Computed values

1. a-InGaZnO₄ model prepared by cooling at 3 K/ps, O atom (bonded to 2 Ga and 2 Zn; 3.07 Å from the defect) at interstitial H (charge -1; as a hydroxyl; nearest metals Zn at 2.5 Å, Zn at 2.6 Å, Ga at 2.7 Å, Zn at 2.8 Å and Ga at 3.2 Å): LAK on r2SCAN geometries (remark: such values missed their lab check; a learned potential made the glass; metals trap two of the electrons, and in HSE06 such forms are almost never as stable as charge +1; includes a lasting rearrangement of the glass) ¹⁷O C_Q 2.35 MHz